With PBE+D3(BJ), we obtain for a rock-salt LiCl(110) slab (3.6 Å thick) a CBM depth below vacuum of 1.84 eV.
Calculations on a Ga2AlSbAs2(11-20) slab (P3m1) (8.2 Å thick) with DFT-PBEsol yield a CBM depth below vacuum of 4.13 eV.
Calculations on a (100) thin film of In2AlN3 (≈10-Å-thick layer, indices in the ordered crystal's lattice basis) with HSE06@PBE yield a CBM depth below vacuum of 4.21 eV.
With RPBE, we obtain for an Al2NP(11-20) slab (R3m) (3.4 Å thick) a CBM depth below vacuum of 2.93 eV.